crystal; symmetry; theory; result
tetragonal BeSnSb₂; I4̄2d, #122; r2SCAN+rVV10 shifted to the HSE06 gap; "zero-frequency electronic refractive index 3.62; high-frequency dielectric constant ε∞ 13.1; refractive index at 589 nm 4.91; optical anisotropy Δn in the long-wavelength limit 0.180; optical birefringence at 589 nm 0.877; direct optical absorption onset E_onset at 1 μm⁻¹ 1.61 eV"
monoclinic ZnCr₂O₇; P2₁, #4; r2SCAN shifted to the HSE06 gap; "zero-frequency electronic refractive index 2.01; high-frequency dielectric constant ε∞ 4.02; refractive index at 589 nm 2.10; optical anisotropy Δn in the long-wavelength limit 0.025; optical birefringence at 589 nm 0.020; Abbe number 14"